Computed values

HSE06 on r2SCAN geometries gives an O atom (bonded to 2 In and 1 Zn; 3.55 Å from the defect) at interstitial H (charge -1; as a hydroxyl; nearest metals Ga at 2.5 Å, Zn at 2.5 Å, In at 2.7 Å, Zn at 3.0 Å and In at 3.1 Å) in low-density a-InGaZnO$_{4}$ (ρ = 5.24 g/cm³) (remark: such values missed their lab check; a learned potential made the glass; it may ionize in a larger cell; metals trap two of the electrons, and in HSE06 such forms are almost never as stable as charge +1; includes a lasting rearrangement of the glass) a ¹⁷O quadrupolar coupling constant C_Q of 6.10 MHz.